Computed values

According to r²SCAN, an In atom (bonded to 6 O; 3.76 Å from the defect) at interstitial H (charge +1; as a hydroxyl; nearest metals Ga at 2.4 Å, Ga at 2.5 Å, Zn at 2.7 Å, Ga at 3.0 Å and Ga at 3.1 Å) in InGaZnO₄ (amorphous) (remark: such values missed their lab check, which had only other elements; a learned potential made the glass) has a ¹¹⁵In quadrupolar coupling constant C_Q of 282 MHz and an asymmetry parameter η of the electric field gradient tensor of 0.64.